{"compound": "the aqueous cleavage of the Si-O bond of SiF3-OSiH3 (a cluster model of SiO2) by H2O2 (keeping its O-O bond)", "system": "3 further explicit waters, etchant at 1 mol/L, an alternative to the lowest path found, associative path", "method": "ωB97M-V/SMD//B3LYP-D4", "remark": "this method missed its lab check", "maximum Gibbs energy rise from the reactants or any minimum to a later transition state at 25 °C [kJ/mol]": 62.8}
{"compound": "aqueous cleavage of the Si-O bond of Si(OH)2-O in the ring Si(OH)2O(Si(OH)2O)2 (a cluster model of strained SiO2) by water (helped by H3PO4)", "system": "3 further explicit waters, etchant at 1 mol/L, associative path", "method": "r²SCAN-D4/SMD//B3LYP-D4", "remark": "this method missed its lab check", "maximum Gibbs energy rise from the reactants or any minimum to a later transition state at 25 °C [kJ/mol]": 62.7, "log10 of the per-bond transition state theory rate in s⁻¹ at 25 °C in 1 M etchant": 1.8}
{"compound": "Ge-O bond breaking by HF(aq) in GeO2 modeled as a Ge(OH)3-OGe(OH)3 cluster", "system": "1 further explicit water, etchant at 1 mol/L, associative path", "method": "ωB97M-V/C-PCM//B3LYP-D4", "remark": "this method missed its lab check", "maximum Gibbs energy rise from the reactants or any minimum to a later transition state at 25 °C [kJ/mol]": 38.1, "log10 of the per-bond transition state theory rate in s⁻¹ at 25 °C in 1 M etchant": 6.1}
{"compound": "the aqueous cleavage of the Si-Si bond of SiH2(SiH3)-SiH3 (a cluster model of silicon) by OH⁻", "system": "2 further explicit waters, etchant at 1 mol/L, associative path", "method": "ωB97M-V/C-PCM//B3LYP-D4", "remark": "this method missed its lab check", "maximum Gibbs energy rise from the reactants or any minimum to a later transition state at 25 °C [kJ/mol]": 37.8, "log10 of the per-bond transition state theory rate in s⁻¹ at 25 °C in 1 M etchant": 6.2}